1. Ta<sub>3</sub>Ni<sub>4</sub>Rh<sub>2</sub>Ga<sub>3</sub> (I4/mmm): r²SCAN shear modulus 69 GPa, Young's modulus 189 GPa
2. Mn<sub>2</sub>GeRuO<sub>6</sub> (R3): r²SCAN formation energy -1.7 eV per atom
3. Na<sub>2</sub>MnF<sub>4</sub> (P-3): r²SCAN density 3.11 g/cm³, energy above competing phases 36 meV/atom, cohesive energy 4.17 eV/atom
4. MnHF (Pmn2<sub>1</sub>), double counting: following, kelvin: 600: PBEsol+DMFT at 600 K, paramagnetic paramagnet's gap by DMFT 2.6 eV, paramagnet's largest lasting local moment along one axis by DMFT 4.8 μB, largest instantaneous local moment along one axis by DMFT 4.81 μB
5. CuAlTe<sub>2</sub> (I-42d): HSE06 with spin-orbit coupling calculated band gap 2.0 eV; vs expt.: band gap = 2.06 eV (approximate)
6. Bi2ZnO4 (Cmmm): optB86b-vdW magnetic moment 0.0 μB per atom
7. Sc<sub>2</sub>AlGe<sub>2</sub> (P4/mbm): r²SCAN volume 18 Å³ per atom
8. CuAuBr<sub>4</sub> (P-1): r²SCAN+rVV10 formation energy -0.3 eV per atom